Relaxed structures from a DFT study of S on O's site next to W on Hf's site in HfO2 (P21/c)

They can include metastable forms and reference structures, such as a clean host or a free molecule. Learned potentials proposed many of the starting structures, and made any amorphous part.

A periodic cell (Hf47O95SW, charge +2), relaxed in HSE06:
144
Lattice="-4.2463 10.3485 -5.2284 4.2463 10.3485 5.2284 11.134 -5.1742 -5.2284" pbc="T T T"
Hf 7.788 7.605 -8.961
O 6.296 6.283 -7.884
O 6.647 9.142 -7.775
O 6.686 3.922 -7.604
O 3.422 6.856 -7.05
O 8.507 1.743 -7.006
Hf 5.115 7.977 -6.77
Hf -0.002 7.988 -6.749
S 8.212 7.229 -6.441
Hf 7.331 0.201 -6.304
W 7.164 5.199 -6.254
Hf 2.215 5.379 -6.319
Hf 2.209 10.544 -6.308
Hf 7.375 10.571 -6.334
O 8.824 4.409 -6.125
O 9.213 9.636 -6.106
O 9.063 -0.858 -6.041
O 3.924 4.254 -5.994
O 3.926 9.449 -6.044
O -1.209 9.476 -5.995
O 5.736 6.359 -5.395
O 5.784 11.668 -5.353
O 10.877 -3.828 -5.31
O 10.897 1.326 -5.347
O 5.762 1.355 -5.321
O 0.655 6.507 -5.338
O 10.908 6.52 -5.325
O 0.64 11.67 -5.325
O 10.931 11.703 -5.331
O 6.269 3.868 -5.114
O 1.116 9.023 -5.114
O 6.208 8.984 -5.123
O 8.049 0.824 -4.4
O 2.948 6.045 -4.419
O -2.187 11.236 -4.353
O 2.966 11.212 -4.437
O 8.074 11.193 -4.423
O 7.866 5.764 -4.291
Hf 9.809 10.153 -4.157
Hf 9.761 15.297 -4.171
Hf 9.794 -0.204 -4.148
Hf 4.616 4.949 -4.088
Hf 9.765 4.983 -4.099
Hf 4.68 10.117 -4.146
Hf -0.454 10.153 -4.13
Hf 6.913 2.339 -3.655
Hf 12.011 2.386 -3.712
Hf 6.925 7.526 -3.73
Hf 12.042 7.546 -3.683
Hf 1.774 7.561 -3.703
Hf 1.81 12.72 -3.727
Hf 6.877 12.709 -3.72
Hf 12.048 12.699 -3.701
O 8.666 3.376 -3.47
O 8.647 8.587 -3.482
O 8.651 -1.769 -3.432
O 3.471 3.444 -3.383
O 3.485 8.637 -3.414
O -1.648 8.651 -3.388
O -1.591 13.775 -3.379
O 3.521 13.796 -3.433
O 8.646 13.77 -3.417
O 5.323 1.235 -2.705
O 10.462 1.271 -2.735
O 5.314 6.432 -2.744
O 10.427 6.424 -2.734
O 0.176 6.463 -2.714
O 0.201 11.642 -2.706
O 5.319 11.591 -2.734
O 10.459 11.614 -2.724
O 5.332 16.772 -2.726
O 5.817 -1.271 -2.501
O 0.678 3.936 -2.501
O 5.797 3.9 -2.506
O 10.921 3.942 -2.522
O 0.673 9.111 -2.504
O 5.814 9.071 -2.513
O 10.926 9.096 -2.507
O 0.779 14.331 -2.531
O 5.824 14.256 -2.506
O 2.499 1.702 -1.784
O 7.644 1.709 -1.802
O 12.737 1.763 -1.812
O 2.51 6.884 -1.819
O 7.635 6.909 -1.828
O 12.753 6.899 -1.806
O 7.612 12.031 -1.832
O 2.504 12.078 -1.807
O 2.534 17.259 -1.823
Hf -0.879 7.934 -1.565
Hf -0.896 2.805 -1.53
Hf 4.228 2.785 -1.507
Hf 9.374 2.787 -1.534
Hf 4.234 7.966 -1.533
Hf 9.352 7.983 -1.533
Hf 4.242 13.149 -1.527
Hf 9.275 13.077 -1.521
Hf -0.65 13.248 -1.497
Hf 1.321 0.212 -1.055
Hf 1.344 5.389 -1.081
Hf 6.468 5.386 -1.105
Hf 11.575 5.391 -1.093
Hf 6.431 10.535 -1.084
Hf 1.346 10.566 -1.08
Hf 1.382 15.79 -1.087
O 3.047 4.293 -0.781
O 8.195 4.312 -0.836
O 13.308 4.316 -0.817
O 3.036 9.46 -0.793
O 8.178 9.484 -0.816
O 3.079 14.669 -0.802
O 4.888 6.496 -0.121
O 10.017 6.515 -0.12
O 4.873 11.67 -0.11
O 0.25 3.844 0.106
O 5.372 3.836 0.101
O 10.499 3.838 0.101
O 0.086 9.029 0.067
O 5.359 9.012 0.114
O 10.487 9.023 0.111
O 0.32 14.215 0.117
O 5.376 14.178 0.116
O 0.224 19.373 0.168
O 2.067 6.043 0.817
O 12.319 6.032 0.799
O 7.206 6.05 0.787
O 2.064 11.203 0.813
O 7.198 11.226 0.793
O 2.108 16.422 0.811
Hf 3.801 4.973 1.08
Hf 8.923 4.965 1.075
Hf 3.788 10.131 1.097
Hf 8.909 10.133 1.089
Hf 3.816 15.299 1.085
Hf 6.025 7.549 1.519
Hf 11.139 7.545 1.527
Hf 6.007 12.702 1.539
O 2.597 8.635 1.804
O 7.735 8.649 1.822
O 2.622 13.805 1.809
O 4.449 6.454 2.5
O 4.435 11.607 2.519
O 4.917 9.103 2.748
Hf 3.351 7.974 3.695

A periodic cell (Hf47O95SW, charge +1, net moment 1 μB), relaxed in HSE06:
144
Lattice="-4.2463 10.3485 -5.2284 4.2463 10.3485 5.2284 11.134 -5.1742 -5.2284" pbc="T T T"
Hf 7.764 7.57 -8.949
O 6.243 6.516 -7.891
S 6.936 4.006 -7.667
O 6.69 9.123 -7.736
O 8.598 1.624 -7.12
O 3.421 6.876 -7.053
O 8.491 6.921 -6.961
Hf -0.009 7.979 -6.753
Hf 5.111 8.004 -6.771
Hf 5.015 2.781 -6.688
Hf 7.345 0.225 -6.335
Hf 2.219 5.4 -6.315
Hf 2.209 10.569 -6.32
Hf 7.347 10.569 -6.317
W 7.439 5.616 -6.156
O 9.044 -0.894 -6.017
O 3.907 4.282 -5.975
O 9.013 4.385 -5.991
O 9.055 9.447 -6.019
O -1.193 9.481 -6.033
O 3.921 9.484 -6.026
O 10.896 1.333 -5.358
O 10.934 11.619 -5.391
O 10.885 -3.847 -5.333
O 5.768 1.344 -5.347
O 0.653 6.496 -5.344
O 5.862 6.523 -5.317
O 10.885 6.507 -5.33
O 0.639 11.673 -5.334
O 5.778 11.685 -5.346
O 1.121 9.017 -5.117
O 6.236 9.027 -5.107
O 6.25 3.9 -5.03
O 8.095 0.918 -4.464
O 2.979 6.081 -4.441
O 8.08 6.057 -4.364
O -2.188 11.213 -4.397
O 2.955 11.228 -4.438
O 8.104 11.235 -4.44
Hf 9.79 -0.195 -4.152
Hf 9.741 15.344 -4.232
Hf 4.67 4.948 -4.098
Hf 9.848 4.947 -4.103
Hf -0.455 10.132 -4.143
Hf 4.659 10.143 -4.147
Hf 9.805 10.128 -4.146
Hf 12.114 12.58 -3.832
Hf 6.903 2.396 -3.695
Hf 12.029 2.363 -3.707
Hf 12.039 7.547 -3.695
Hf 1.775 7.552 -3.703
Hf 1.779 12.712 -3.704
Hf 6.905 12.724 -3.716
Hf 6.873 7.615 -3.63
O -1.565 8.556 -3.478
O 8.606 -1.682 -3.4
O 3.485 3.468 -3.386
O 8.624 3.481 -3.405
O 3.489 8.647 -3.402
O 8.614 8.646 -3.397
O -1.64 13.796 -3.379
O 3.498 13.796 -3.424
O 8.614 13.823 -3.396
O 10.488 11.592 -2.769
O 5.33 1.262 -2.728
O 10.452 1.273 -2.735
O 0.215 6.423 -2.73
O 5.326 6.438 -2.718
O 10.451 6.43 -2.717
O 0.186 11.607 -2.715
O 5.327 11.596 -2.736
O 5.334 16.786 -2.724
O 5.807 -1.253 -2.499
O 0.687 3.908 -2.496
O 5.794 3.918 -2.459
O 10.943 3.92 -2.503
O 0.674 9.095 -2.49
O 5.801 9.091 -2.491
O 10.937 9.082 -2.504
O 0.691 14.254 -2.506
O 5.814 14.267 -2.504
O 2.515 1.697 -1.804
O 7.648 1.715 -1.817
O 12.78 1.694 -1.828
O 2.52 6.875 -1.817
O 7.637 6.903 -1.788
O 12.772 6.877 -1.819
O 2.517 12.047 -1.82
O 7.617 12.036 -1.83
O 2.518 17.244 -1.811
Hf -0.911 7.969 -1.554
Hf -0.901 2.802 -1.533
Hf 4.23 2.795 -1.508
Hf 9.358 2.801 -1.524
Hf 4.216 7.969 -1.516
Hf 9.362 7.989 -1.51
Hf 4.253 13.128 -1.542
Hf -0.83 13.178 -1.504
Hf 1.331 0.195 -1.082
Hf 1.331 5.39 -1.091
Hf 6.461 5.388 -1.07
Hf 11.56 5.399 -1.097
Hf 6.443 10.549 -1.073
Hf 1.333 10.561 -1.085
Hf 1.381 15.703 -1.135
O 3.037 4.283 -0.782
O 8.183 4.306 -0.796
O 13.279 4.288 -0.819
O 3.038 9.464 -0.79
O 8.173 9.48 -0.792
O 3.092 14.62 -0.824
O 4.884 6.5 -0.112
O 10.004 6.516 -0.107
O 4.883 11.668 -0.106
O 0.227 19.308 0.047
O 0.231 3.838 0.113
O 5.358 3.838 0.129
O 10.496 3.852 0.11
O 0.206 9.012 0.11
O 5.361 9.013 0.109
O 10.491 9.032 0.115
O 0.261 14.179 0.1
O 5.398 14.172 0.114
O 2.141 16.306 0.741
O 2.071 6.043 0.794
O 7.198 6.038 0.818
O 12.316 6.086 0.779
O 2.064 11.212 0.804
O 7.213 11.236 0.793
Hf 3.783 4.952 1.083
Hf 8.921 4.957 1.094
Hf 3.789 10.131 1.09
Hf 8.921 10.138 1.093
Hf 3.854 15.27 1.08
Hf 6.023 7.55 1.52
Hf 11.131 7.569 1.534
Hf 6.023 12.705 1.544
O 2.608 8.628 1.81
O 7.742 8.639 1.815
O 2.627 13.797 1.81
O 4.46 6.42 2.482
O 4.446 11.595 2.511
O 4.93 9.09 2.706
Hf 3.367 7.956 3.677

A periodic cell (Hf47O95SW, net moment 2 μB), relaxed in HSE06:
144
Lattice="-4.2463 10.3485 -5.2284 4.2463 10.3485 5.2284 11.134 -5.1742 -5.2284" pbc="T T T"
Hf 7.772 7.549 -8.903
O 6.142 6.439 -7.931
O 6.654 3.968 -7.731
O 6.646 9.137 -7.748
O 8.563 1.711 -7.051
O 3.37 6.909 -7.036
O 8.306 7.126 -6.925
Hf 5.118 2.829 -6.766
Hf 5.087 8.017 -6.759
Hf -0.02 7.985 -6.744
S 9.25 4.668 -6.571
Hf 7.343 0.224 -6.317
Hf 2.208 5.388 -6.326
W 7.145 5.511 -6.316
Hf 2.2 10.573 -6.318
Hf 7.341 10.578 -6.321
O 9.096 9.555 -6.051
O 9.066 -0.872 -6.042
O 3.917 4.295 -6.022
O -1.167 9.526 -6.05
O 3.925 9.503 -6.035
O 10.944 1.267 -5.355
O 0.641 6.498 -5.358
O 5.765 11.697 -5.354
O 10.888 -3.852 -5.322
O 5.777 1.364 -5.339
O 5.644 6.57 -5.297
O 10.932 6.569 -5.293
O 0.635 11.67 -5.327
O 10.906 11.697 -5.334
O 6.259 3.902 -5.149
O 1.138 9.02 -5.129
O 6.251 9.046 -5.122
O 7.989 6.011 -4.495
O 8.093 0.889 -4.443
O 2.942 6.02 -4.427
O -2.201 11.173 -4.356
O 2.962 11.231 -4.437
O 8.075 11.225 -4.423
Hf 9.8 -0.217 -4.149
Hf 4.661 4.959 -4.134
Hf 9.812 5.003 -4.122
Hf -0.474 10.096 -4.096
Hf 4.675 10.146 -4.146
Hf 9.805 10.156 -4.139
Hf 9.797 15.303 -4.142
Hf 6.908 2.392 -3.719
Hf 12.045 2.366 -3.703
Hf 1.806 7.551 -3.737
Hf 6.881 7.568 -3.7
Hf 12.037 7.56 -3.699
Hf 1.767 12.707 -3.69
Hf 6.897 12.725 -3.702
Hf 12.071 12.714 -3.722
O -1.464 8.374 -3.642
O 8.63 3.486 -3.476
O 8.599 -1.704 -3.427
O 3.489 3.452 -3.404
O 3.523 8.616 -3.433
O 8.626 8.624 -3.442
O -1.627 13.77 -3.421
O 3.488 13.807 -3.415
O 8.607 13.809 -3.422
O 0.272 6.348 -2.764
O 5.33 1.26 -2.731
O 10.454 1.282 -2.749
O 5.325 6.424 -2.708
O 10.443 6.439 -2.728
O 0.216 11.603 -2.714
O 5.329 11.602 -2.731
O 10.477 11.619 -2.72
O 5.317 16.777 -2.738
O 5.8 -1.249 -2.507
O 0.691 3.882 -2.493
O 5.812 3.913 -2.511
O 10.937 3.934 -2.503
O 0.758 9.039 -2.52
O 5.812 9.092 -2.498
O 10.932 9.099 -2.5
O 0.662 14.255 -2.49
O 5.803 14.264 -2.506
O 2.51 1.722 -1.789
O 7.645 1.728 -1.842
O 12.761 1.739 -1.805
O 2.52 6.876 -1.81
O 7.652 6.878 -1.841
O 12.762 6.89 -1.807
O 2.523 12.035 -1.81
O 7.646 12.062 -1.816
O 2.506 17.246 -1.791
Hf -0.746 7.762 -1.619
Hf -0.887 2.785 -1.519
Hf 4.251 2.777 -1.525
Hf 9.366 2.809 -1.546
Hf 4.23 7.97 -1.519
Hf 9.359 7.982 -1.534
Hf 4.232 13.133 -1.537
Hf -0.94 13.152 -1.504
Hf 1.34 0.208 -1.07
Hf 1.394 5.327 -1.083
Hf 6.458 5.388 -1.089
Hf 11.588 5.39 -1.078
Hf 1.308 10.546 -1.081
Hf 6.465 10.567 -1.085
Hf 1.325 15.722 -1.084
O 3.088 4.281 -0.786
O 8.183 4.306 -0.819
O 13.31 4.303 -0.799
O 3.044 9.468 -0.802
O 8.18 9.475 -0.804
O 3.052 14.636 -0.821
O 4.886 6.498 -0.102
O 10.012 6.517 -0.12
O 4.889 11.668 -0.111
O 0.246 3.82 0.118
O 5.385 3.834 0.117
O 10.489 3.849 0.109
O 0.224 8.98 0.123
O 5.366 9.009 0.115
O 10.494 9.033 0.108
O 0.226 14.206 0.117
O 5.365 14.171 0.106
O 0.25 19.363 0.121
O 2.092 6.02 0.818
O 12.32 6.045 0.809
O 7.203 6.052 0.795
O 2.068 11.201 0.809
O 7.205 11.217 0.805
O 2.034 16.297 0.822
Hf 3.815 4.945 1.107
Hf 8.914 4.956 1.083
Hf 3.792 10.132 1.084
Hf 8.922 10.133 1.089
Hf 3.795 15.27 1.058
Hf 6.021 7.547 1.536
Hf 11.133 7.548 1.525
Hf 6.02 12.712 1.537
O 2.626 8.623 1.812
O 7.74 8.632 1.812
O 2.641 13.772 1.804
O 4.45 6.423 2.509
O 4.45 11.589 2.512
O 4.932 9.091 2.737
Hf 3.36 7.979 3.705

A periodic cell (Hf47O95SW, charge +2), relaxed in DD-r2SCAN (22% exact exchange):
144
Lattice="-4.2408 10.328 -5.2028 4.2408 10.328 5.2028 11.0645 -5.164 -5.2028" pbc="T T T"
Hf 7.722 7.592 -8.918
O 6.233 6.27 -7.839
O 6.598 9.124 -7.741
O 6.637 3.916 -7.576
O 8.428 1.759 -6.952
O 3.37 6.862 -6.996
Hf -0.021 7.968 -6.716
Hf 5.07 7.958 -6.736
S 8.152 7.217 -6.399
Hf 7.274 0.196 -6.273
Hf 2.182 5.364 -6.288
Hf 2.177 10.52 -6.279
Hf 7.317 10.546 -6.302
W 7.111 5.187 -6.225
O 8.774 4.412 -6.104
O 9.158 9.625 -6.09
O 9.015 -0.836 -6.029
O 3.901 4.266 -5.983
O -1.209 9.474 -5.982
O 3.902 9.451 -6.035
O 5.689 6.349 -5.362
O 10.801 -3.819 -5.277
O 10.82 1.325 -5.315
O 5.712 1.353 -5.289
O 0.628 6.496 -5.307
O 10.834 6.507 -5.294
O 0.614 11.648 -5.295
O 5.732 11.646 -5.322
O 10.854 11.679 -5.299
O 6.226 3.855 -5.096
O 1.1 9.003 -5.092
O 6.166 8.968 -5.102
O 7.98 0.798 -4.357
O 2.903 6.011 -4.377
O 2.923 11.169 -4.398
O 8.007 11.15 -4.384
O 7.806 5.739 -4.254
O -2.203 11.195 -4.317
Hf 9.734 -0.201 -4.126
Hf 4.581 4.94 -4.067
Hf 9.706 4.975 -4.077
Hf -0.464 10.134 -4.109
Hf 4.645 10.1 -4.125
Hf 9.749 10.133 -4.136
Hf 9.703 15.269 -4.148
Hf 11.938 2.383 -3.693
Hf 1.751 7.548 -3.684
Hf 6.878 7.514 -3.713
Hf 11.97 7.532 -3.664
Hf 1.788 12.697 -3.711
Hf 6.831 12.686 -3.702
Hf 11.974 12.676 -3.681
Hf 6.867 2.337 -3.638
O 8.626 3.35 -3.471
O 8.606 8.553 -3.477
O 8.615 -1.79 -3.435
O 3.458 3.413 -3.386
O -1.64 8.616 -3.385
O 3.471 8.598 -3.415
O -1.584 13.731 -3.377
O 3.507 13.748 -3.434
O 8.607 13.722 -3.418
O 5.282 1.23 -2.688
O 10.396 1.264 -2.716
O 0.16 6.445 -2.695
O 5.273 6.417 -2.726
O 10.362 6.409 -2.713
O 0.187 11.614 -2.689
O 5.277 11.565 -2.716
O 10.392 11.587 -2.705
O 5.291 16.736 -2.707
O 5.786 -1.268 -2.493
O 0.673 3.929 -2.494
O 5.766 3.893 -2.499
O 10.865 3.935 -2.514
O 0.665 9.093 -2.494
O 5.784 9.053 -2.506
O 10.871 9.079 -2.499
O 5.793 14.23 -2.499
O 0.772 14.303 -2.524
O 2.467 1.717 -1.758
O 7.586 1.727 -1.776
O 12.655 1.777 -1.783
O 2.477 6.891 -1.79
O 7.578 6.912 -1.804
O 12.671 6.906 -1.777
O 7.553 12.028 -1.804
O 2.47 12.075 -1.779
O 2.5 17.243 -1.796
Hf -0.884 7.918 -1.551
Hf -0.896 2.796 -1.521
Hf 4.203 2.775 -1.5
Hf 9.324 2.777 -1.525
Hf 4.21 7.946 -1.525
Hf 9.302 7.963 -1.523
Hf 9.226 13.047 -1.513
Hf 4.217 13.118 -1.519
Hf -0.648 13.217 -1.492
Hf 1.308 0.207 -1.051
Hf 1.331 5.375 -1.076
Hf 6.431 5.371 -1.101
Hf 11.513 5.375 -1.087
Hf 1.334 10.54 -1.074
Hf 6.395 10.509 -1.08
Hf 1.369 15.755 -1.081
O 8.166 4.322 -0.85
O 3.043 4.304 -0.796
O 13.255 4.327 -0.829
O 3.034 9.461 -0.807
O 8.149 9.485 -0.829
O 3.074 14.658 -0.815
O 4.857 6.485 -0.115
O 9.96 6.503 -0.113
O 4.841 11.647 -0.104
O 0.253 3.834 0.1
O 5.351 3.826 0.095
O 10.453 3.827 0.096
O 0.095 9.011 0.064
O 5.338 8.991 0.109
O 10.441 9.001 0.106
O 5.355 14.147 0.111
O 0.324 14.183 0.112
O 0.229 19.332 0.162
O 2.043 6.011 0.831
O 7.159 6.018 0.8
O 12.244 5.997 0.815
O 2.041 11.159 0.829
O 7.15 11.182 0.807
O 2.084 16.369 0.826
Hf 3.785 4.966 1.075
Hf 8.883 4.957 1.071
Hf 3.774 10.112 1.094
Hf 8.869 10.115 1.085
Hf 3.8 15.272 1.081
Hf 5.998 7.536 1.512
Hf 11.087 7.532 1.519
Hf 5.979 12.679 1.531
O 2.602 8.596 1.779
O 7.716 8.61 1.796
O 2.627 13.757 1.783
O 4.427 6.437 2.494
O 4.413 11.579 2.513
O 4.906 9.084 2.729
Hf 3.345 7.953 3.679

A periodic cell (Hf47O95SW, charge +1, net moment 1 μB), relaxed in DD-r2SCAN (22% exact exchange):
144
Lattice="-4.2408 10.328 -5.2028 4.2408 10.328 5.2028 11.0645 -5.164 -5.2028" pbc="T T T"
Hf 7.696 7.56 -8.906
O 6.174 6.51 -7.855
O 6.64 9.109 -7.701
S 6.891 4.013 -7.641
O 8.523 1.64 -7.072
O 3.366 6.887 -6.998
O 8.413 6.925 -6.912
Hf 4.978 2.777 -6.66
Hf -0.03 7.962 -6.718
Hf 5.065 7.989 -6.735
Hf 7.287 0.226 -6.302
Hf 2.187 5.388 -6.283
Hf 2.176 10.548 -6.287
Hf 7.288 10.548 -6.285
W 7.38 5.603 -6.117
O 8.994 -0.871 -6.004
O 3.888 4.299 -5.966
O 8.961 4.388 -5.969
O 9.003 9.449 -6.005
O -1.19 9.489 -6.024
O 3.898 9.492 -6.014
O 10.855 11.6 -5.358
O 10.811 -3.833 -5.305
O 5.718 1.349 -5.313
O 10.819 1.337 -5.326
O 0.626 6.489 -5.311
O 5.807 6.516 -5.284
O 10.806 6.499 -5.299
O 0.612 11.656 -5.302
O 5.725 11.667 -5.312
O 1.106 9 -5.096
O 6.196 9.01 -5.086
O 6.215 3.897 -5.011
O 8.028 0.902 -4.424
O 2.933 6.049 -4.398
O -2.204 11.175 -4.36
O 2.908 11.185 -4.394
O 8.034 11.196 -4.398
O 8.012 6.028 -4.32
Hf 9.68 15.324 -4.21
Hf 9.731 -0.189 -4.13
Hf 4.636 4.945 -4.079
Hf 9.789 4.942 -4.08
Hf -0.465 10.119 -4.123
Hf 4.625 10.129 -4.125
Hf 9.745 10.115 -4.125
Hf 12.044 12.559 -3.817
Hf 6.856 2.399 -3.674
Hf 11.956 2.364 -3.688
Hf 1.751 7.544 -3.684
Hf 11.966 7.539 -3.677
Hf 1.756 12.693 -3.686
Hf 6.857 12.707 -3.696
Hf 6.827 7.606 -3.611
O -1.552 8.521 -3.482
O 8.564 -1.692 -3.399
O 3.472 3.443 -3.389
O 8.584 3.458 -3.401
O 3.476 8.61 -3.404
O 8.575 8.61 -3.397
O 3.486 13.749 -3.427
O -1.632 13.753 -3.378
O 8.574 13.782 -3.398
O 5.288 1.261 -2.709
O 10.384 1.272 -2.715
O 0.199 6.41 -2.711
O 5.285 6.427 -2.699
O 10.383 6.42 -2.697
O 0.169 11.584 -2.697
O 5.286 11.575 -2.716
O 10.417 11.576 -2.747
O 5.292 16.754 -2.703
O 5.774 -1.244 -2.49
O 0.681 3.906 -2.489
O 5.763 3.917 -2.452
O 10.888 3.917 -2.494
O 0.668 9.083 -2.482
O 5.768 9.081 -2.482
O 10.881 9.072 -2.497
O 0.683 14.23 -2.5
O 5.783 14.245 -2.496
O 2.48 1.72 -1.777
O 7.587 1.737 -1.786
O 12.695 1.715 -1.799
O 2.484 6.888 -1.787
O 7.577 6.916 -1.756
O 12.688 6.889 -1.792
O 7.557 12.041 -1.799
O 2.481 12.052 -1.79
O 2.48 17.239 -1.778
Hf -0.901 2.797 -1.526
Hf 4.204 2.789 -1.501
Hf 9.307 2.797 -1.514
Hf -0.909 7.952 -1.545
Hf 4.191 7.954 -1.507
Hf 9.312 7.974 -1.502
Hf 4.227 13.102 -1.533
Hf -0.834 13.15 -1.498
Hf 1.319 0.195 -1.078
Hf 1.318 5.379 -1.085
Hf 6.423 5.377 -1.064
Hf 11.496 5.389 -1.091
Hf 1.319 10.541 -1.08
Hf 6.406 10.531 -1.067
Hf 1.367 15.67 -1.131
O 3.033 4.3 -0.797
O 8.154 4.324 -0.809
O 13.225 4.306 -0.834
O 3.035 9.473 -0.806
O 8.146 9.488 -0.808
O 3.092 14.621 -0.844
O 4.851 6.493 -0.105
O 9.945 6.51 -0.1
O 4.851 11.651 -0.1
O 0.231 19.27 0.041
O 0.235 3.832 0.107
O 5.337 3.832 0.123
O 10.45 3.846 0.105
O 0.212 8.997 0.105
O 5.34 8.997 0.104
O 10.445 9.016 0.11
O 5.377 14.146 0.109
O 0.265 14.152 0.093
O 2.046 6.012 0.811
O 7.146 6.005 0.838
O 12.239 6.058 0.795
O 2.038 11.171 0.82
O 7.162 11.194 0.81
O 2.111 16.248 0.758
Hf 3.767 4.948 1.079
Hf 8.88 4.955 1.09
Hf 3.773 10.118 1.086
Hf 8.88 10.125 1.089
Hf 3.839 15.247 1.075
Hf 5.994 7.542 1.514
Hf 11.077 7.562 1.528
Hf 5.995 12.687 1.536
O 2.615 8.592 1.782
O 7.724 8.602 1.787
O 2.634 13.751 1.781
O 4.437 6.408 2.475
O 4.424 11.573 2.503
O 4.918 9.077 2.688
Hf 3.361 7.941 3.66

A periodic cell (Hf47O95SW, net moment 2 μB), relaxed in DD-r2SCAN (22% exact exchange):
144
Lattice="-4.2408 10.328 -5.2028 4.2408 10.328 5.2028 11.0645 -5.164 -5.2028" pbc="T T T"
Hf 7.702 7.542 -8.859
O 6.081 6.427 -7.888
O 6.599 3.961 -7.697
O 6.594 9.125 -7.715
O 8.485 1.734 -6.999
O 3.316 6.919 -6.983
O 8.23 7.13 -6.876
Hf 5.07 2.82 -6.732
Hf -0.043 7.97 -6.706
Hf 5.039 8.003 -6.725
S 9.192 4.675 -6.56
Hf 7.284 0.224 -6.287
Hf 2.174 5.378 -6.295
W 7.087 5.498 -6.284
Hf 2.165 10.553 -6.285
Hf 7.282 10.556 -6.29
O 9.015 -0.845 -6.031
O 3.891 4.311 -6.011
O -1.17 9.53 -6.034
O 3.898 9.508 -6.022
O 9.045 9.558 -6.04
O 10.809 -3.837 -5.29
O 10.865 1.271 -5.322
O 5.723 1.364 -5.308
O 0.614 6.49 -5.324
O 5.595 6.562 -5.267
O 10.856 6.561 -5.262
O 0.605 11.651 -5.294
O 5.712 11.678 -5.322
O 10.828 11.681 -5.301
O 6.212 3.891 -5.126
O 1.12 9.004 -5.106
O 6.207 9.028 -5.102
O 7.928 5.988 -4.457
O 8.023 0.872 -4.404
O 2.898 5.992 -4.386
O 2.917 11.193 -4.396
O 8.005 11.184 -4.383
O -2.219 11.142 -4.322
Hf 9.738 -0.209 -4.128
Hf 4.623 4.955 -4.111
Hf 9.75 4.999 -4.103
Hf -0.487 10.085 -4.073
Hf 4.638 10.132 -4.124
Hf 9.744 10.142 -4.118
Hf 9.734 15.279 -4.121
Hf 6.857 2.394 -3.7
Hf 11.97 2.368 -3.684
Hf 1.781 7.542 -3.718
Hf 6.834 7.559 -3.683
Hf 11.962 7.552 -3.68
Hf 1.744 12.69 -3.671
Hf 6.847 12.706 -3.685
Hf 11.997 12.698 -3.702
O -1.458 8.345 -3.643
O 8.586 3.465 -3.474
O 8.557 -1.718 -3.427
O 3.473 3.428 -3.404
O 3.506 8.583 -3.433
O 8.584 8.591 -3.442
O -1.62 13.727 -3.419
O 3.472 13.765 -3.413
O 8.566 13.763 -3.424
O 5.287 1.259 -2.711
O 10.385 1.28 -2.73
O 0.255 6.337 -2.743
O 5.282 6.413 -2.69
O 10.374 6.426 -2.709
O 0.203 11.587 -2.696
O 5.285 11.58 -2.711
O 10.408 11.596 -2.701
O 5.272 16.746 -2.717
O 5.767 -1.241 -2.497
O 0.682 3.881 -2.485
O 5.777 3.911 -2.501
O 10.878 3.932 -2.497
O 0.747 9.029 -2.511
O 5.779 9.08 -2.491
O 10.874 9.086 -2.492
O 0.654 14.234 -2.48
O 5.771 14.242 -2.499
O 2.475 1.743 -1.763
O 7.586 1.747 -1.815
O 12.674 1.76 -1.777
O 2.485 6.886 -1.782
O 7.593 6.886 -1.815
O 12.676 6.902 -1.778
O 2.49 12.036 -1.78
O 7.585 12.06 -1.79
O 2.47 17.236 -1.761
Hf -0.752 7.751 -1.606
Hf -0.889 2.78 -1.51
Hf 4.223 2.772 -1.515
Hf 9.313 2.803 -1.537
Hf 4.203 7.954 -1.511
Hf 9.307 7.967 -1.526
Hf -0.942 13.126 -1.496
Hf 4.206 13.11 -1.527
Hf 1.325 0.21 -1.065
Hf 1.377 5.317 -1.077
Hf 6.418 5.378 -1.083
Hf 11.523 5.38 -1.073
Hf 1.297 10.527 -1.075
Hf 6.424 10.545 -1.079
Hf 1.31 15.692 -1.076
O 3.082 4.298 -0.8
O 8.15 4.32 -0.829
O 13.254 4.32 -0.814
O 3.038 9.473 -0.815
O 8.147 9.478 -0.816
O 3.046 14.634 -0.832
O 4.852 6.49 -0.096
O 9.952 6.509 -0.113
O 4.855 11.651 -0.104
O 0.248 3.815 0.113
O 5.361 3.828 0.114
O 10.441 3.842 0.103
O 0.225 8.963 0.116
O 5.343 8.993 0.111
O 10.446 9.016 0.103
O 5.342 14.146 0.101
O 0.227 14.179 0.112
O 0.251 19.328 0.116
O 2.066 5.991 0.833
O 7.152 6.024 0.81
O 12.242 6.016 0.824
O 2.041 11.16 0.827
O 7.155 11.179 0.819
O 2.008 16.249 0.84
Hf 3.796 4.943 1.104
Hf 8.872 4.954 1.08
Hf 3.775 10.118 1.082
Hf 8.879 10.119 1.085
Hf 3.777 15.248 1.055
Hf 5.991 7.539 1.53
Hf 11.076 7.54 1.518
Hf 5.99 12.693 1.529
O 2.629 8.587 1.785
O 7.717 8.6 1.789
O 2.645 13.726 1.776
O 4.426 6.413 2.504
O 4.426 11.568 2.506
O 4.918 9.079 2.72
Hf 3.352 7.963 3.689
